Simulation summary

[r2SCAN+rVV10] CuNiTe4 in P-3m1, no spin: ΔE_f = -0.11 eV per atom
[r2SCAN] RuAl3O6 in R-3: ΔE_f = -2.67 eV per atom
[r2SCAN+rVV10] In7Ni9Cs2Sb4 in R-3m, no spin: ΔE_f = -0.27 eV per atom
[r2SCAN+rVV10] Zn2GeO4 in I-42d, no spin: ΔE_f = -1.77 eV per atom
[r2SCAN0] Hf15LaSr16O47F in P1: ΔE_f = -3.67 eV per atom
[r2SCAN] Nb2KO5 in C2/m: ΔE_f = -2.72 eV per atom
[r2SCAN+U+rVV10] TlFeCO6Se in R3: ΔE_f = -1.27 eV per atom
[r2SCAN+rVV10] Ga2Li2C3 in P-3m1: ΔE_f = -0.16 eV per atom